(0001) rhombohedral Ti₂C surface (R3̄m, #166); r²SCAN; E_surf 1.97 J m-2
(001) orthorhombic SnBrF surface (P2₁2₁2₁, #19); r²SCAN; E_surf 0.06 J m-2